{"formula": "BaAgCuSb2", "sg": "P4/nmm", "case": "neutral Sb vacancy (4-fold site), 30-atom cell, from the pure elements", "xc": "HSE06", "remark": "doubtful: it includes the strain energy of another functional's geometry", "formation energy E_f [eV]": 0.7}